Calculated properties

the reaction N2O* → N2* + O* on Ru(0001) precovered with 1.9 (EtCp) per nm², 1.59 nm² cell by optB88-vdW//rev-vdW-DF2 (remark: not checked against measurements) -> ΔE_rxn (species adsorbed separately) -2.65 eV
CHCHC(C)O* → CCHC(C)O* + H* on Mo(321) by optB88-vdW//rev-vdW-DF2 (remark: not checked against measurements) -> ΔE_rxn (species adsorbed separately) -0.34 eV